DFT results

Formula, Case, Method, Remark, Result
the reaction cyclo[CH2CHCHCH2CHCHCHCH]* → cyclo[CH2CHCHCHCHCHCHCH]* + H* on Cu(111), -, r²SCAN+rVV10//rev-vdW-DF2, the same calculation in rev-vdW-DF2 missed its lab check, activation barrier from the adsorbed reactant 0.85 eV; energy of the transition state relative to the gas-phase reactant -0.51 eV
the reaction CHCHCCCHC* → CHCHC* + CCHC* on Ir(211), -, RPBE//rev-vdW-DF2, -, activation barrier from the adsorbed reactant 1.33 eV
CH3C(CH3)C(CH3)CH3* dissociation to CH3C(CH2)C(CH3)CH3* + H* at the (10-11) surface of ruthenium, -, RPBE//rev-vdW-DF2, "the reactant is unbound in this method, so this means little", activation barrier from the adsorbed reactant 0.48 eV
AlH3Cl* dissociation to AlH2Cl* + H* at the (110) surface of tungsten, -, RPBE//rev-vdW-DF2, -, activation barrier from the adsorbed reactant 0.05 eV
Ta(NH2)F3(ads) → Ta(NH2)F2(ads) + F(ads) on ε-TaN(10-11) (N termination), -, r²SCAN+rVV10//rev-vdW-DF2, the same calculation in rev-vdW-DF2 missed its lab check, activation barrier from the adsorbed reactant 0.80 eV
reaction Ru(CH3C(CH)C(CH2)CH3)* → Ru* + CH3C(CH)C(CH2)CH3* on Ru/Si-terminated CsCl-type RuSi(110), -, optB88-vdW//rev-vdW-DF2, "the same calculation in rev-vdW-DF2 missed its lab check; a much lower path may exist; an earlier saddle may be higher; only an estimate, as no saddle converged", activation barrier from the adsorbed reactant 1.56 eV
the reaction iPr-dad* → CH3CH(CH3)NCHCHNC(CH3)CH3* + H* on Ni/Si-terminated NiSi(111), "iPr-dad: 1,4-diisopropyl-1,4-diazabutadiene", RPBE//rev-vdW-DF2, the surface itself rearranges, activation barrier from the adsorbed reactant 1.33 eV
TaF3_ads → TaF2_ads + F_ads on silicon-terminated TaSi2(10-12), -, RPBE//rev-vdW-DF2, -, activation barrier from the adsorbed reactant 0.38 eV; energy of the transition state relative to the gas-phase reactant -1.83 eV
CHOH* dissociation into CH* and OH* on Mo(110), -, rev-vdW-DF2, this method missed its lab check, activation barrier from the adsorbed reactant 0.19 eV
elementary step AlH2F* → AlH2* + F* at the Al/Ir-terminated (110) surface of IrAl, -, optB88-vdW//rev-vdW-DF2, the same calculation in rev-vdW-DF2 missed its lab check; a bond is so stretched that an adsorbate may be little more than its pieces; the saddle has no imaginary mode on a rigid slab, activation barrier from the adsorbed reactant 1.40 eV
elementary step HCHO* → CH2* + O* at the Al/Rh-terminated (110) surface of RhAl, -, rev-vdW-DF2, this method missed its lab check, activation barrier from the adsorbed reactant 0.51 eV; energy of the transition state relative to the gas-phase reactant -0.72 eV
Al(N(CH3)2)(CH3)2(ad) dissociation to Al(CH3)2(ad) + N(CH3)2(ad) over Al3Ta(110) (Al termination), -, rev-vdW-DF2, this method missed its lab check, activation barrier from the adsorbed reactant 0.83 eV; energy of the transition state relative to the gas-phase reactant -1.13 eV
Al(N(CH3)2)F* → AlF* + N(CH3)2* on the Al-terminated Al3Ti(110) surface, -, rev-vdW-DF2, this method missed its lab check, activation barrier from the adsorbed reactant 0.94 eV
dissociation step *CHCHCHCHC → *CHCHCHC + *CH on the (110) facet of NiAl terminated by both Al and Ni, -, RPBE//rev-vdW-DF2, -, activation barrier from the adsorbed reactant 1.67 eV
reaction Al(Me-amd)(CH3)* → Al(CH3)* + Me-amd* on Ni(111), "Me-amd: N,N'-dimethylacetamidinate", r²SCAN+rVV10//rev-vdW-DF2, the same calculation in rev-vdW-DF2 missed its lab check, activation barrier from the adsorbed reactant 0.34 eV
H loss from adsorbed MoO(NH)Cl to give MoONCl* and H* on β-Mo2N(001) with Mo/N termination, -, optB88-vdW//rev-vdW-DF2, the same calculation in rev-vdW-DF2 missed its lab check, activation barrier from the adsorbed reactant 1.01 eV